Calculated properties

When Mg5PdIn2Ga2 [P4/mbm] is calculated with r2SCAN meta-GGA, the average Bader volume per Mg atom is 7.5 Å^3, the average Bader volume per Pd atom is 38.2 Å^3, the average Bader volume per In atom is 32.0 Å^3 and the average Bader volume per Ga atom is 33.8 Å^3.

We ran r2SCAN meta-GGA on As2K4O7 [C2/c] and found that its average Bader volume per K atom is 20.8 Å^3, its average Bader volume per As atom is 8.4 Å^3 and its average Bader volume per O atom is 19.3 Å^3.

We ran r2SCAN meta-GGA on La4W3N10 [I4/mmm] and found that its average Bader volume per La atom is 18.4 Å^3, its average Bader volume per W atom is 9.2 Å^3 and its average Bader volume per N atom is 12.8 Å^3.

When Bi2Ni3Te2 [C2/m] is calculated with r2SCAN+rVV10, the average Bader volume per Ni atom is 12.7 Å^3, the average Bader volume per Bi atom is 26.8 Å^3 and the average Bader volume per Te atom is 31.1 Å^3.

We ran r2SCAN meta-GGA on Au3Cu4Ga [Immm] and found that its average Bader volume per Cu atom is 11.4 Å^3, its average Bader volume per Au atom is 18.7 Å^3 and its average Bader volume per Ga atom is 12.2 Å^3.

When GaIr5Zr2 [Pbam] is calculated with r2SCAN meta-GGA, the average Bader volume per Zr atom is 11.1 Å^3, the average Bader volume per Ir atom is 18.1 Å^3 and the average Bader volume per Ga atom is 11.8 Å^3.

We ran r2SCAN meta-GGA on CaRh2Ga5 [Immm] and found that its average Bader volume per Ca atom is 14.4 Å^3, its average Bader volume per Rh atom is 21.5 Å^3 and its average Bader volume per Ga atom is 16.8 Å^3.

We ran r2SCAN meta-GGA on Ca2Ge3MgNi4 [P-4m2] and found that its average Bader volume per Ca atom is 13.2 Å^3, its average Bader volume per Mg atom is 6.3 Å^3, its average Bader volume per Ni atom is 17.7 Å^3 and its average Bader volume per Ge atom is 20.7 Å^3.